DFT results

Q: What does transition-state theory on rev-vdW-DF2 with r²SCAN+rVV10's prefactor give for a single Cu adatom on W(110)-(2×1)-O with 0.5 ML of O in threefold hollow sites (remark: the same calculation in r2SCAN+rVV10 missed its lab check on barriers)?
A: The site-to-site jump frequency per path along the easiest direction at 25 °C is 4.5e+06 s⁻¹, the site-to-site jump frequency per path along the easiest direction at 100 °C is 6.3e+07 s⁻¹, the site-to-site jump frequency per path along the easiest direction at 250 °C is 1.3e+09 s⁻¹ and the site-to-site jump frequency per path along the easiest direction at 400 °C is 6.7e+09 s⁻¹.

Task: estimate the ωB97M-V/SMD//B3LYP-D4 with no outer waters result for the aqueous conversion of [Mn(C6H4O2)(H2O)4] (octahedral, sextet, ligand bound by 2 phenolic O) to [Mn(C6H4O2)(H2O)3] (trigonal bipyramidal, sextet, ligand bound by 2 phenolic O) (balanced by liquid water; ligand, in any protonation state: catecholate) (remark: not checked against measurements).
Answer: ΔG° at 25 °C 4.7 kJ/mol

Q: What does B2GP-PLYP-D3(BJ)//ωB97X-D3(BJ) give for the gas-phase dissociative ionization e⁻ + InMe2Ph → InMe2 + Ph⁺ + 2 e⁻ (remark: not checked against measurements)?
A: The E<sub>th</sub> (thermochemical, 0 K) is 11.42 eV.

Q: What does r²SCAN+rVV10 with PBEsol's Born charges and ε∞ give for the perovskite phase of CaTiO<sub>3</sub> ((001) film at +2% biaxial strain, space group Pmn21, pseudocubic axes a ≤ b, single domain at 0 K and fixed strain) (remark: this method missed its lab check; the cell is polar, so this may be a frozen ferroelectric's response; r2SCAN+rVV10 overestimates undoped CaTiO3's permittivity)?
A: The relative permittivity normal to the film between −1 and +1 MV/cm is 76.7, the change in out-of-plane polarization from 0 to 1 MV/cm is 6.70 μC/cm² and the out-of-plane energy storage density at 1 MV/cm is 3.28 J/cm³.

Task: estimate the LDA result for Ce-doped monoclinic ZrO<sub>2</sub> (P21/c) with 6.25% of cation sites substituted (ε<sub>xx</sub> = ε<sub>yy</sub> = -3% referred to the polar phase's (111) plane, this phase's own lowest-energy orientation, one SQS realization, Zr<sub>30</sub>Ce<sub>2</sub>O<sub>64</sub>) (remark: not checked against measurements).
Answer: total energy relative to the ferroelectric orthorhombic (Pca2_1) film 27.6 meV per formula unit

Task: estimate the r²SCAN+rVV10//rev-vdW-DF2 result for the reaction Sc(CH3C(CH2)CH3)Br2* → ScBr2* + CH3C(CH2)CH3* on Al/Sc-terminated Al3Sc(111) (remark: this method puts whole depositions too far uphill).
Answer: reaction energy for separately adsorbed reactants and products 0.47 eV

Task: estimate the LDA on r²SCAN+rVV10 geometries result for a metal-ferroelectric-metal stack of (001)-oriented P4mm PbTiO<sub>3</sub> and V(001) electrodes at zero bias (16 cation planes thick, ending in TiO2 below and PbO above, bcc V strained to fit the film, abrupt single-domain model) (remark: not checked against measurements; the electrode is strained by up to 7.9%; carriers spilled into the film in r2SCAN+rVV10, so barriers and fields reflect a pinned band edge, not the interface; sensitive to the k-mesh).
Answer: Φ<sub>Bn</sub>(P↑) − Φ<sub>Bn</sub>(P↓), averaged over both interfaces 0.14 eV

Task: estimate the HSE06 result for interstitial O near the interface of amorphous Al2O3 on amorphous InGa3Zn2O8 (1.2 Å into the amorphous Al2O3 from interface 2, bonded to 1 Ga + 1 O + 1 Zn at charge +2, bonded to 2 Al + 1 Zn at charge -2) (remark: one site in one model).
Answer: total spin magnetisation in charge state 0 0.00 Bohr magnetons, nearest-neighbor distance of the O atom, to O, charge state 0 1.473 Å and q<sub>IAO</sub>(O), charge state 0 -0.45 e

Q: What does PBE0-D3(BJ)//ωB97X-D3(BJ) give for the gas-phase dissociation Ga(MeCp) → Ga + MeCp (remark: not checked against measurements)?
A: The BDE at 0 K is 3.48 eV.

Task: estimate the B2GP-PLYP-D3(BJ)//ωB97X-D3(BJ) result for the gas-phase dissociative ionization e⁻ + SnMeBr → SnBr + CH3⁺ + 2 e⁻ (remark: not checked against measurements).
Answer: E<sub>th</sub> (thermochemical, 0 K) 12.07 eV

Task: estimate the HISS result for a vacancy of Zr in monoclinic ZrO2 (P21/c) (net spin 0 μB at charge 0 and 1 μB at charge -1) (remark: a lower electronic state was found; one vibration describes it poorly; the host also self-traps holes; such barriers missed their lab check, and real ones can be far lower).
Answer: E<sub>b</sub>,p (classical, CC diagram, q = -1 before capture) 0.05 eV

Q: What does ωB97M-V/SMD//B3LYP-D4 with 12 explicit outer waters give for the [IrCl₄(H₂O)₂]⁻ anion in water (singlet state, octahedral geometry)?
A: The total IAO charge on the outer water molecules is -0.02 e.

Q: What does PBEsol give for Nb on Ti's site in C54 TiSi2 (Fddd) (remark: not checked against measurements)?
A: The change in defect formation energy at -1.5% volumetric strain under hydrostatic deformation is 26 meV, the change in defect formation energy at +1.5% volumetric strain under hydrostatic deformation is -23 meV, the strain-induced change in formation energy, (001) biaxial strain of -2% is 67 meV, the strain-induced change in formation energy, (001) biaxial strain of +2% is -49 meV, the formation energy relative to the unstrained crystal at -1% strain under [100] uniaxial stress is 17 meV and the formation energy relative to the unstrained crystal at +1% strain under [100] uniaxial stress is -15 meV.

Q: What does DD-PBE0 give for interstitial O in amorphous In-Ga-Zn oxide (In:Ga:Zn = 2:1:1) (at a site where it rests at charge 0 as a peroxide ion, with O bonded to In at 2.25 Å, In at 2.27 Å, In at 2.28 Å, and O bonded to In at 2.15 Å, In at 2.59 Å) (remark: a learned potential made the glass; not checked against measurements, and a related check on crystals missed; a single hole may be bound too weakly; one site in one model; a lower form of another sort isn't counted)?
A: The effective correlation energy U_eff is -0.45 eV.

Q: What does scalar-relativistic r²SCAN give for the scandium–mercury neutral-atom pair in isolation (most stable electronic state found, plus sign indicates excess positive charge on the Hg side)?
A: The dipole moment at a separation of 0.3 Å is 0.07 D, the dipole moment at a separation of 0.35 Å is 2.52 D, the dipole moment at a separation of 0.4 Å is 0.04 D, the dipole moment at a separation of 0.45 Å is -2.01 D, the dipole moment at a separation of 0.5 Å is -1.95 D and the dipole moment at a separation of 0.6 Å is -4.13 D.

Task: estimate the r2SCAN result for C at the Σ13 (431)[-111] STGB in bcc Mo (Γ = 1/1.01 atoms/nm²) (remark: not checked against measurements).
Answer: surface segregation energy from an interstitial site in bulk Mo, solute at its most stable site on either fracture surface (negative if bound) -1.61 eV

Task: estimate the LAK on r²SCAN geometries result for a Zn atom (bonded to 4 O at 2.02 to 2.12 Å) in amorphous gallium zinc oxide with an atomic Ga:Zn ratio of 1:2 (melt-quench model no. 1, without defects) (remark: such values missed their lab check; a learned potential made the glass).
Answer: ⁶⁷Zn C_Q -14.7 MHz

Task: estimate the r²SCAN ΔSCF result for Hf on In's site next to interstitial O in bixbyite In2O3 (Ia-3) (charge +1, on the In site with 6 O at 2.13 to 2.23 Å, atom: O with 1 O at 1.48 Å, 1 Hf at 2.12 Å and 2 In at 2.18 to 2.30 Å, bonded to the defect's own O) (remark: such values missed their lab check).
Answer: ΔE<sub>B</sub>(O 1s) relative to the perfect crystal 2.98 eV, O 1s initial-state CLS vs. defect-free bulk 2.64 eV and screening contribution to the O 1s binding-energy shift with respect to the pristine crystal 0.34 eV

Task: estimate the r2SCAN result for Va<sub>O</sub>–Va<sub>Hf</sub> in monoclinic hafnium zirconate (Pc) (ferroelectric orthorhombic phase with alternating (001) planes of Hf and Zr, q = -2, at the O site neighboring 2 Hf at 2.04–2.13 Å and 1 Zr at 2.17 Å) (remark: such values missed their lab check).
Answer: initial-state O 1s core-level binding-energy shift relative to the perfect crystal (single atom 3.1 Å from the defect center, lower value of the 2 inequivalent sites at that distance) -1.02 eV, initial-state O 1s core-level binding energy shift relative to the pristine crystal for an atom 3.1 Å from the defect center (higher value of 2 inequivalent site types at that distance) -0.26 eV, initial-state O 1s core-level binding energy shift relative to the pristine crystal for an atom 3.2 Å from the defect center 0.15 eV, initial-state ΔBE(O 1s) w.r.t. perfect crystal (one atom at r = 3.4 Å from defect center, 3rd highest value of 3 site types at this r) -0.91 eV, initial-state ΔE<sub>B</sub>(O 1s) w.r.t. perfect crystal (one atom at r = 3.4 Å from defect center, 2nd highest value of 3 site types at this r) -0.27 eV and initial-state O 1s ΔBE referenced to the defect-free host (1 atom, distance to defect center 3.4 Å, algebraic maximum over 3 nonequivalent sites at that distance) -0.17 eV

Q: What does HSE06+rVV10 on r²SCAN+rVV10 geometries give for one Cr atom on a free-standing trigonal-prismatic (1H) MoS<sub>2</sub> monolayer lacking one S atom in the upper face and the S atom directly beneath it (remark: the same calculation in r2SCAN+rVV10 missed its lab check)?
A: The binding energy at the most stable site, relative to the free atom (positive = bound) is 2.79 eV and the ΔE<sub>min</sub> (ref. adatom on pristine sheet) is -1.57 eV.

Q: What does PBE0-D3(BJ) give for the gas-phase reaction SiH3Me + H2O → SiH3(OH) + CH4 (remark: not checked against measurements; the barrier from the reactants' complex may be much higher)?
A: The enthalpy of activation at 298 K (one step, relative to separated reactants) is 177.9 kJ/mol and the entropic term ΔS‡ of the one-step barrier at 298 K and 1 bar, measured from separated reactants is -135 J/(mol K).

Task: estimate the PBE0-D3(BJ)//ωB97X-D3(BJ) result for the gas-phase dissociative electron attachment e⁻ + TiEtCl3 → TiEtCl2⁻ (rearranged) + Cl (remark: not checked against measurements).
Answer: E<sub>th</sub> (thermochemical, 0 K) 2.77 eV

Q: What does PBE0-D3(BJ)//ωB97X-D3(BJ) give for gaseous InMe2(NH2) (name: amidodimethylindium) (remark: not checked against measurements)?
A: The IP_vert is 8.65 eV, the adiabatic IE is 7.91 eV, the adiabatic electron affinity is 0.22 eV and the vertical detachment energy (VDE) of the anion is 0.91 eV.

Task: estimate the optB88-vdW//rev-vdW-DF2 result for the reaction cyclo[C(CH2CH3)(SiH2)CHCHCHCH]* → cyclo[C(CH2CH3)(SiH)CHCHCHCH]* + H* on Ru/Si-terminated CsCl-type RuSi(110) (remark: the same calculation in rev-vdW-DF2 missed its lab check).
Answer: energy barrier for the surface reaction from the adsorbed initial state 0.55 eV

Q: What does HSE06 (partly with r²SCAN force constants) + T-matrix and Boltzmann transport give for a vacancy on Al's site in AlSb (F-43m) (charge -3, no free-carrier scattering, 1e20 defects/cm³, 300 K, relaxation-time approximation) (remark: the same calculation in r2SCAN missed its lab check on dopants that give free carriers; the defect's scattering is probably a little low; the change in the bonds probably reaches beyond the atoms calculated; from a small supercell, whose images affect the defect strongly; a lower structure may have been missed; this charge state may not be the stable one)?
A: The frequency below which phonons contribute 50% of κ<sub>L</sub> is 0.93 THz and the phonon mean free path at 50% cumulative thermal conductivity is 510 nm.

Q: What does r²SCAN-D4//ωB97X-D3(BJ) give for ion-pair dissociation of gaseous Ta(SH) into Ta⁺ and SH⁻ by electron impact (remark: not checked against measurements; a ground state's spin is unsure; an atom's spin-orbit lowering may be too small)?
A: The E<sub>th</sub> (thermochemical, 0 K) is 8.66 eV.

Q: What does r²SCAN+rVV10 give for planar-constrained hexagonal h-GaN with 4.17% of the cations replaced by Zn and 4.17% by Ti (cell and ions relaxed to zero stress, single Ga<sub>44</sub>Zn<sub>2</sub>Ti<sub>2</sub>N<sub>48</sub> SQS cell) (remark: not checked against measurements)?
A: The lattice parameter a is 3.310 Å and the c-axis lattice constant is 4.691 Å.

Q: What does r2SCAN give for w-ZnO with 8.33% La and 4.17% compensating vacancies on the cation sublattice (σ = 0, monodomain, single SQS configuration, Zn<sub>42</sub>La<sub>4</sub>O<sub>48</sub>) (remark: not checked against measurements)?
A: The second-order elastic constant C11 is 177 GPa, the second-order elastic constant C12 is 106 GPa, the second-order elastic constant C13 is 95 GPa, the second-order elastic constant C33 is 197 GPa and the second-order elastic constant C44 is 31 GPa.

Q: What does r²SCAN-D4/SMD//B3LYP-D4 with no outer waters and a literature proton hydration energy give for Hf(OH)<sub>4</sub>(H<sub>2</sub>O)<sub>2</sub>(aq) + H⁺ + CH<sub>3</sub>O<sub>3</sub>S⁻ = Hf(CH<sub>3</sub>O<sub>3</sub>S)(OH)<sub>3</sub>(H<sub>2</sub>O)<sub>2</sub>(aq) + H<sub>2</sub>O (ligand, in any protonation state: methanesulfonate) (remark: not checked against measurements, and ωB97M-V/SMD's mean absolute error on binding constants is 8.1 log units)?
A: The log K at 25 °C is 6.8.

Q: What does HSE06 + Boltzmann transport with a constant relaxation time give for antiperovskite Y<sub>3</sub>SnC (crystal structure from r2SCAN) (remark: the same calculation in r2SCAN missed its lab check on Hall coefficients for a constant mean free path)?
A: The ordinary R<sub>H</sub> (295 K, B → 0) is -7.44 ×10⁻¹⁰ m³/C.

Q: What does r2SCAN give for a Zn atom (neighbours O at 1.91, 1.95, 1.95 and 1.99 Å; nearest metal Zn at 2.86 Å; 6.14 Å from the defect) at an O vacancy holding one H (charge 0; as H on metal; the missing O was bonded to 2 Ga; nearest metals Ga at 1.8 Å, Ga at 2.5 Å, Zn at 2.7 Å, Ga at 2.8 Å and Zn at 3.0 Å) in amorphous In-Ga-Zn oxide (In:Ga:Zn = 1:4:1) (remark: not checked against measurements; a learned potential made the glass; the isotropic part lacks core polarization; this form is never the stable one in HSE06)?
A: The isotropic ⁶⁷Zn hyperfine coupling constant is 10.9 MHz, the ⁶⁷Zn hyperfine coupling A<sub>xx</sub> (smallest-magnitude principal value) is 10.2 MHz, the principal ⁶⁷Zn hyperfine coupling constant of intermediate magnitude is 10.4 MHz and the ⁶⁷Zn hyperfine coupling A<sub>zz</sub> (largest-magnitude principal value) is 12.2 MHz.

Q: What does transition-state theory on rev-vdW-DF2//r²SCAN+rVV10 give for (2,4-dimethylpentadienyl)(ethylcyclopentadienyl)ruthenium adsorbed on amorphous TiO<sub>2</sub> surface with an OH density of 4.1 nm⁻² (1.46 nm² supercell) (remark: not checked against measurements; one patch of a glass that a learned potential made)?
A: The Arrhenius E<sub>a</sub> for molecular desorption at 250 °C is 1.14 eV, the base-10 logarithm of the rate constant for desorption of the intact molecule in s⁻¹ at 150 °C is 4.3, the base-10 logarithm of the rate constant for desorption of the intact molecule in s⁻¹ at 250 °C is 6.9, the base-10 logarithm of the rate constant for desorption of the intact molecule in s⁻¹ at 350 °C is 8.7 and the base-10 logarithm of the rate constant for desorption of the intact molecule in s⁻¹ at 450 °C is 9.9.